Calculated properties

Crystal, Symmetry, Case, Functional, Remark, Result, experimental value
Ta₂CrCo, P4/mmm, -, hybrid DFT (HSE06), -, elastic Debye temperature 352.4 K, -
InGa₄P₂As₃, Imm2, -1% uniaxial strain along [010], DFT (PBEsol), -, volume 22 Å³ per atom, -
wolframite-type MnMoO₄, -, -, hybrid DFT (HSE06), not the ground state, onset of strong absorption (10 per μm) 2.237 eV; reflectance at 589 nm 29.89 %; refractive index at 589 nm 3.401; extinction coefficient at 589 nm 0.184; refractive index at 193 nm 2.123; extinction coefficient at 193 nm 1.431, "MnMoO4 (C2/m): refractive index = 2.11 (mean index, strongly birefringent)"
Ba₂SnTe₃, C2/c, +0.75% biaxial strain in the (001) plane, MACE-MPA-0 (machine-learned potential), -, volume 42 Å³ per atom, -
VCo₂Pb, Fm3̄m, -, DFT (LDA), -, density of states within about 0.2 eV of the Fermi level 1.641 states/eV per atom; mean Fermi velocity 1.302 10⁵ m/s; spin polarisation near the Fermi level 5.73 %; largest spin moment on one atom 0.758 μB, -
Hf₄CN₃, Cmmm, on the lattice of Ti4CN3, hybrid DFT (HSE06), -, calculated band gap 0.0 eV, -
BaRh2Sn, P63/mmc, -, DFT (r2SCAN), -, density 7.577 g/cm³; mean distance to the nearest neighbour 2.791 Å; lattice constant a 4.570 Å; shortest distance from Rh to another atom 2.664 Å, -
HfTa₃W₄, P4/mmm, -, PET-OMat-S (machine-learned potential), -, shear modulus (Hill average) 54.37 GPa; Young's modulus (Hill average) 150.4 GPa; elastic constant C11 284.6 GPa; elastic constant C12 186.6 GPa; elastic constant C13 171.6 GPa; elastic constant C33 294.8 GPa, -
AgVI₄, C2, -, DFT (LDA), -, magnetic moment 0.0 μB per atom, -
ordered Hg₀.₂₅Cd₀.₇₅Se, R3m, -, DFT (PBEsol), -, volume 28 Å³ per atom, -
α-B, R-3m, +0.8% uniaxial strain along [11-20], DFT (LDA), -, calculated smallest direct gap 1.841 eV, "B (amorphous): smallest direct gap = 1.38 eV (film, from spectral dependence of imaginary permittivity, optical constants)"
Ga4BPAs4, Imm2, -1% biaxial strain in the (100) plane, BLYP, -, "energy relative to the unstrained cell 1.988 meV/atom; mean in-plane stress, positive in tension -1.451 GPa", -
K₂GaH₅, P4/mmm, -, DFT (LDA), -, volume 14 Å³ per atom, -
La₂ZnPtO₆, P2₁/c, -, DD-RSH-CAM, -, calculated band gap 4.3 eV, -
SrSiOSe₂, P2₁2₁2₁, -, hybrid DFT (HSE06), -, calculated smallest direct gap 4.379 eV; shear modulus (Hill average) 20.47 GPa; Young's modulus (Hill average) 47.54 GPa; Poisson's ratio (Hill average) 0.161; longitudinal speed of sound in a polycrystal 3.568 km/s; transverse speed of sound in a polycrystal 2.267 km/s, -
C₁₀H₁₄O₄Pt, P1̄, -, hybrid DFT (HSE06), -, calculated band gap 3.5 eV, -
fcc Co, -, -, DFT (PBEsol), -, lattice constant a 3.464 Å; density 9.418 g/cm³; mean distance to the nearest neighbour 2.449 Å, "a = 3.544 Å (fcc, high-temperature phase), density = 8.8 g/cm³ (fcc, 298 K)"
Cs₄Cu₂PSb, Amm2, -, DFT (PBEsol), -, bulk modulus 18 GPa, -
Ti₃NbMn₄, C2/m, -, hybrid DFT (HSE06), -, density of states within about 0.4 eV of the Fermi level 0.900 states/eV per atom, -
Ga3Se2S, P3m1, -, MS2, -, hole mass (harmonic mean over directions) 0.440 m_e, -
MoNi₃Cu₄, P4̄m2, -, DFT (PBEsol), -, density 9.499 g/cm³; mean distance to the nearest neighbour 2.477 Å; lattice constant a 3.656 Å; lattice constant c 6.882 Å; mean distance from the Mo site to its 12 nearest neighbours 2.558 Å, -
MgScIr₄, F4̄3m, +0.5% uniaxial strain along [111], hybrid DFT (HSE06), -, volume 16 Å³ per atom, -
VSSe, Cm, no spin, MS0, doubtful: it includes the strain energy of another functional's geometry, energy relative to the ferromagnetic start 181.3 meV per V atom, -
Mg₄IrAuIn₂, P6̄m2, -, optB88-vdW, -, volume 21 Å³ per atom, -
C₁₀H₂₄P₂O₄, C2/m, +1% uniaxial strain along [001], rVV10, -, longest distance from O to its first shell of neighbours 1.270 Å; mean transverse strain -0.379 %, -
CdHgS2, Pna21, -, mTASK, -, hole mass (harmonic mean over directions) 0.383 m_e, -
ScSiSe₃, R3̄, -, CAM-B3LYP, -, calculated smallest direct gap 4.976 eV, -
AlB₄Sb₃As₂, R3m, -, WC, -, density of states within about 0.2 eV of the Fermi level 0.184 states/eV per atom, -
Au3TeSe3Br, R3m, -, ωB97X, -, calculated smallest direct gap 5.839 eV, -
Ga₂Te₂ClBr, Cm, -, r2SCAN+rVV10+SOC, -, electron effective mass 0.33 electron masses, -
MnGeBr₄, C2/m, on the lattice of MnGeCl4, r2SCAN+rVV10, -, magnetic moment 0.8 μB per atom, -
Ru₂CoAl₄, P4/mmm, -, hybrid DFT (HSE06), -, calculated band gap 0.0 eV, -